Computed values

crystal; case; theory; remark; result
low-density non-crystalline InGaZnO4 (mass density 4.75 g/cm³); "Zn atom (bonded to 4 O; 3.81 Å from the defect) at interstitial H (charge +1; as a hydroxyl; nearest metals Zn at 2.3 Å, Zn at 2.4 Å, In at 2.6 Å, Zn at 2.7 Å and Ga at 2.9 Å)"; LAK on r2SCAN geometries; "such values missed their lab check; a learned potential made the glass; the sign means little, as η is near 1"; quadrupole coupling C_Q of ⁶⁷Zn 27.5 MHz
amorphous oxide of In and Zn in the atomic ratio 1:5; "Zn atom (bonded to 4 O; 3.50 Å from the defect) at an O vacancy (charge 0; the missing O was bonded to 4 Zn; nearest metals Zn at 1.7 Å, Zn at 1.9 Å, Zn at 2.1 Å, Zn at 2.8 Å and Zn at 2.9 Å)"; r²SCAN; "such values missed their lab check; a learned potential made the glass; it may ionize in a larger cell"; "quadrupole coupling C_Q of ⁶⁷Zn -20.4 MHz; field-gradient asymmetry η 0.48"